Simulation summary

oxygen vacancy near the a-Al2O3/a-InGaZnO4 interface (2.4 Å into the amorphous InGaZnO4 from interface 1, total charge +2, reaction: H in the O vacancy + H on a nearby anion → the vacancy + H2) was studied in r2SCAN + harmonic transition-state theory (remark: one path at one site in one model; only H's modes are counted, with one too many at the saddle; no tunnelling; not checked against measurements), where its reverse-rate isotope ratio, H over D, at T = 125 °C equals 1.3 and its reverse-rate isotope ratio, H over D, at T = 400 °C equals 1.2. the aqueous cleavage of the Si-O bond of Si(OH)F2-OSiH3 (a cluster model of SiO2) by H2SO4 (3 further explicit waters, etchant at 1 mol/L, its parts already together, associative path) was studied in ωB97M-V/SMD//B3LYP-D4 (remark: this method missed its lab check), where its ΔG‡(25 °C, largest rise from reactants or any earlier minimum) equals 69.5 kJ/mol and its log10 k (Eyring, per bond, k in s⁻¹, 25 °C, 1 M preassociated etchant) equals 0.6. Within rev-vdW-DF2, the reaction cyclo[CH2CH2CH2CH2CHCH]* → cyclo[CH2CH2CH2CHCHCH]* + H* on Si-terminated Mo5Si3(110) (remark: this method missed its lab check) is found to have an E_TS − E_IS, with the adsorbed reactant as initial state of 0.76 eV and an apparent activation barrier, referenced to the gas-phase reactant of -0.69 eV. the reaction CoCl(CO)3(g) → Co(CO)3(g) + Cl(g) was studied in B2GP-PLYP-D3(BJ)//ωB97X-D3(BJ) (remark: not checked against measurements; a ground state's spin is unsure; spin-contaminated), where its bond dissociation energy D_0 equals 3.74 eV. Within PBEsol + defect scattering theory, nitrogen displaced off-center from the silicon lattice site in cubic Mo3Si [Pm-3n, cubic] (remark: not checked against measurements) is found to have a residual resistivity per atomic percent in the dilute limit of 13.9 μΩ cm per at.%. Within r2SCAN meta-GGA, an O atom (bonded to 2 Ga and 1 Zn; to 3 Ga and 1 Zn without the defect; 2.58 Å from the defect) at an O vacancy holding one H (charge +1; as H on metal; the missing O was bonded to 2 Ga and 2 Zn; nearest metals Ga at 1.9 Å, Zn at 2.0 Å, Zn at 2.3 Å, Ga at 2.4 Å and Ga at 3.2 Å) in gallium zinc oxide (amorphous, 5 Ga per 1 Zn) (remark: such values missed their lab check; a learned potential made the glass) is found to have a ¹⁷O quadrupole coupling constant (C_Q) of 4.98 MHz and an asymmetry η_Q of the quadrupole coupling tensor of 0.42. Within DFT-LDA, Ca-Si co-doped wurtzite GaN with 16.7% Ca and 16.7% Si on the cation sites ((0001) film, +2% biaxial strain, one Ga32Ca8Si8N48 SQS) (remark: not checked against measurements) is found to have a cell length a of 3.272 angstrom and a cell length c of 5.089 angstrom. Within PBE0-D3(BJ), gaseous MoCl5(NMe2) is found to have a dipole moment of 5.65 D, a HOMO energy, E_HOMO of -8.12 eV, a calculated H-L gap of 3.03 eV, a zero point energy of 232.3 kJ/mol, an absolute entropy at 298 K (standard state) of 494 J/(mol K) and a wavenumber of the strongest IR-active mode in the harmonic approximation of 372 cm⁻¹. the dissociation equilibrium [ZrCl(OH)(H2O)6]²⁺ ⇄ H⁺ + [ZrCl(OH)2(H2O)3]⁺ + 2 H2O in aqueous medium was studied in ωB97M-V/C-PCM//B3LYP-D4 with no outer waters and a literature proton hydration energy (remark: the same calculation in ωB97M-V/SMD missed its lab check), where its dissociation constant (pKa, 25 °C) equals -9.7. Within ωB97M-V//r2SCAN+rVV10, the reaction BH2* → BH* + H* (decomposition of an adsorbed fragment; the group's H moves to a surface Si atom that is two bonds from its site) at two neighbouring top atoms (Si-BH2 and bare Si) on otherwise H-passivated 4H-SiC(0001) (0.98 nm² supercell) (remark: not checked against measurements) is found to have an E_rxn of 0.40 eV. CH2NCH2 adsorbed on Mo/N-terminated β-Mo2N(001) was studied in optB88-vdW//rev-vdW-DF2 (remark: the same calculation in rev-vdW-DF2 missed its lab check; the program warned about an electronic state), where its formation energy relative to CH4(g), NH3(g) and H2(g) equals 0.94 eV. The band of the wag of NH2 bonded to Al and Mo (mixed with the twist of NH2 bonded to Al and Mo; one mode per cell) at the reacting site after the step N-H* + MoO2Cl2 → N-MoO2Cl* + HCl on AlN(10-10), with one NH2 on each top Al and one H on each top N (0.9 nm² cell) was studied in rev-vdW-DF2 (remark: not checked against measurements; the product may have lower forms), where its out-of-plane IR intensity per cell equals 2.0 km/mol. Within optB88-vdW//rev-vdW-DF2, cyclo[CH2CH2CH2CHCHCH]* → chd* + H* on Rh(211) (chd: 1,3-cyclohexadiene) (remark: the same calculation in rev-vdW-DF2 missed its lab check) is found to have an E_TS − E_IS, with the adsorbed reactant as initial state of 0.40 eV. Within ωB97X-D3(BJ), gaseous IrOF (name: fluorooxoiridium) is found to have a Hirshfeld atomic charge of Ir of 0.30 e, a Hirshfeld atomic charge of O of -0.13 e and a Hirshfeld atomic charge of F of -0.17 e. the reaction Pt(acac)2* → Pt(CH3C(O)CHC(CH2)O)(acac)* + H* on Si-terminated PtSi(011) (axes b < a < c) (acac: acetylacetonate) was studied in harmonic transition-state theory on optB88-vdW//rev-vdW-DF2 (remark: the same calculation in rev-vdW-DF2 missed its lab check on barriers), where its log10 k_fwd (s⁻¹) at 200 °C equals 1.3, its log10 k_fwd (s⁻¹) at 300 °C equals 2.9, its log10 k_fwd (s⁻¹) at 400 °C equals 4.1, its common logarithm of the rate constant of the back reaction in s⁻¹ per site, at 300 °C and unit coverages equals -18.8 and its log10 γ at 300 °C, γ = reaction probability per gas-surface collision equals 0.0. Within harmonic transition-state theory on rev-vdW-DF2, the reaction RuCl* + H* → Ru* + HCl* on Ru/Si-terminated CsCl-type RuSi(110) (remark: this method missed its lab check on barriers) is found to have a log10 of the site-normalized forward rate constant in s⁻¹ at unit coverages, 200 °C of -3.3, a log10 of the site-normalized forward rate constant in s⁻¹ at unit coverages, 300 °C of -0.4, a log10 of the site-normalized forward rate constant in s⁻¹ at unit coverages, 400 °C of 1.7 and a common logarithm of the rate constant of the back reaction in s⁻¹ per site, at 300 °C and unit coverages of 12.7.